Calculated properties

PBE+D3(BJ) predicts that ordered W₀.₅Mo₀.₅Se₂ [P6̄m2] (+2.25% equibiaxial strain in (0001), other strain components zero) (remark: without LO-TO splitting) has a maximum zone-center phonon frequency (no LO-TO splitting) of 342 cm⁻¹. HSE06@PBE predicts that BaCa₂F₆ [P3̄m1] (-1.6% (0001) biaxial strain) has a computed E_g^dir of 8.918 eV. DFT-r2SCAN gives Mg2Zn3O5 [Imm2] (+1% biaxial strain in the (001) plane, other dimensions held) a hole conductivity effective mass (directional harmonic mean) of 1.272 m_0, a ΔE vs. the undeformed cell of 2.077 meV atom⁻¹ and a ⟨σ_∥⟩ (tension positive) of 2.817 GPa. DFT-PBE predicts that CdO₄PbZn [Pmma] has a formation enthalpy of -1.1 eV atom⁻¹. DFT-PBEsol predicts that BaSrZr2O6 [Imm2] (-1% biaxial strain in the (010) plane) (remark: doubtful) has a hole conductivity effective mass (directional harmonic mean) of 2.366 m_0. PET-MAD-S 1.6 (machine-learned potential) gives Al₃La₂LuO₉ [Cmmm] (under 2.5 GPa pressure) a cell volume per atom of 10 Å³/atom. DFT-PBEsol predicts that full-Heusler Fe₂SnTi (-1.5% equibiaxial strain in (001), other strain components zero) (remark: without LO-TO splitting) has a maximum zone-center phonon frequency (no LO-TO splitting) of 290 cm⁻¹. DFT-PBE gives Na6O2BrI [P4/mmm] (+1% biaxial strain in the (100) plane, other dimensions held) an electron band mass of 0.29 m_0. DFT-PBEsol gives In3Ga2AlSb6 [Cm] an a-axis length of 23.24 Å, a b-axis lattice constant of 4.478 Å, a c-axis lattice parameter of 7.747 Å, a crystal density of 5.421 g/cm³, an average nearest-neighbor distance of 2.707 Å and a cell angle beta (conventional cell) of 109.4 degrees. optB88-vdW gives BN₂Sc [Pmm2] (lattice fixed to that of AlBN₂) a computed electronic band gap of 0.0 eV. DFT (LDA) gives Zn [I-43d] a DOS within ~0.2 eV of E_F of 0.313 states/eV per atom. DFT-PBEsol gives a two-dimensional (2D) nanosheet of SSeSnZn (remark: doubtful) an IP of 4.9 eV.